| crystal | symmetry | functional | remark | energy of mixing from BaPbTi2O6 and BaCaTi2O6 in the Pmm2 structure [meV/atom] |
|---|---|---|---|---|
| Ba2CaPbTi4O12 | Fmm2 | PBEsol | doubtful: the cell and its end members may not have kept one structure | 0.814 |